{"compound": "(110) MgNa₂GeO₄ surface", "space_group": "C222₁, No. 20", "method": "r2SCAN meta-GGA", "remark": "on (110), nearest to Mg and O", "barrier to splitting adsorbed H2 in r2SCAN [eV]": 0.68, "barrier to splitting gaseous H2 in r2SCAN [eV]": 0.58, "energy of H2's fragments side by side in r2SCAN [eV]": 0.48, "transition-state energy for splitting H2 in r2SCAN [eV]": 0.58}
{"compound": "(100) CuNi₇Ge₂Si₂ surface", "space_group": "Pm, No. 6", "method": "r2SCAN meta-GGA", "remark": "on the Cu side of (100), next to Ni", "barrier to splitting adsorbed H2 in r2SCAN [eV]": 0.15, "transition-state energy for splitting H2 in r2SCAN [eV]": -0.26}
{"compound": "(101̄1) Rh₁₂InSb₁₀Se₁₃ surface", "space_group": "P3, No. 143", "method": "r2SCAN meta-GGA", "remark": "on the InSbSe4 side of (10−11), next to Rh", "barrier to splitting adsorbed H2 in r2SCAN [eV]": 0.02, "transition-state energy for splitting H2 in r2SCAN [eV]": -0.59}
{"compound": "(001) Ruddlesden-Popper MoSr₂O₄ surface", "method": "r2SCAN meta-GGA", "remark": "on (001), nearest to O and Sr", "barrier to splitting adsorbed H2 in r2SCAN [eV]": 0.13, "barrier to splitting gaseous H2 in r2SCAN [eV]": 0.03, "transition-state energy for splitting H2 in r2SCAN [eV]": 0.03}
{"compound": "(131) YGe₃ surface", "space_group": "Cmcm, No. 63", "method": "r2SCAN meta-GGA", "remark": "on (131), next to Ge and Y", "barrier to splitting adsorbed H2 in r2SCAN [eV]": 0.64, "barrier to splitting gaseous H2 in r2SCAN [eV]": 0.43, "energy of H2's fragments side by side in r2SCAN [eV]": 0.02, "transition-state energy for splitting H2 in r2SCAN [eV]": 0.43}
{"compound": "(100) SnCu₅NiGe surface", "space_group": "Pm, No. 6", "method": "r2SCAN meta-GGA", "remark": "on the CuGe side of (100), next to Cu and Ni", "barrier to splitting adsorbed H2 in r2SCAN [eV]": 0.00, "energy of H2's fragments side by side in r2SCAN [eV]": -0.40}
{"compound": "Mg3NiSbTe2", "space_group": "R3m", "system": "(11-20) surface", "method": "r2SCAN meta-GGA", "remark": "on (11−20), next to Ni", "barrier to splitting adsorbed H2 in r2SCAN [eV]": 0.04, "transition-state energy for splitting H2 in r2SCAN [eV]": -0.45}
{"compound": "(100) wurtzite-derived zinc titanium nitride surface", "method": "r2SCAN meta-GGA", "remark": "on (100), next to N and Ti", "barrier to splitting adsorbed H2 in r2SCAN [eV]": 0.21, "transition-state energy for splitting H2 in r2SCAN [eV]": -0.17, "energy of H2's fragments side by side in r2SCAN [eV]": -1.09}
{"compound": "SrRhGe3", "space_group": "Cmmm", "system": "(131) surface", "method": "r2SCAN meta-GGA", "remark": "on (131), next to Rh", "barrier to splitting adsorbed H2 in r2SCAN [eV]": 0.00, "energy of H2's fragments side by side in r2SCAN [eV]": -0.61, "transition-state energy for splitting H2 in r2SCAN [eV]": -0.46}